rev-vdW-DF2 run on loss of one O atom from adsorbed CCHCHC(C)O to the Rh(211) surface, leaving CCHCHCC* and O* (remark: this method missed its lab check) finished: activation barrier from the adsorbed reactant = 1.45 eV
rev-vdW-DF2 run on reaction Mo(cyclo[C(CHCH3)CHCHCHCHCH])(PhEt)* → Mo(PhEt)* + cyclo[C(CHCH3)CHCHCHCHCH]* on Mo(111), PhEt: ethylbenzene (remark: this method missed its lab check; the barrier may be too low, as DFT didn't follow the whole path) finished: activation barrier from the adsorbed reactant = 0.48 eV
RPBE//rev-vdW-DF2 run on elementary step Zn(C2H5)F* + * → ZnF* + C2H5* on Ru(0001) (remark: the saddle is mainly another motion than the bond's breaking) finished: activation barrier from the adsorbed reactant = 0.39 eV, energy of the transition state relative to the gas-phase reactant = -0.10 eV
r²SCAN+rVV10//rev-vdW-DF2 run on the reaction CH3CH* → CH3C* + H* on Ir(111) (remark: the same calculation in rev-vdW-DF2 missed its lab check; the saddle is mainly another motion than the bond's breaking) finished: activation barrier from the adsorbed reactant = 0.02 eV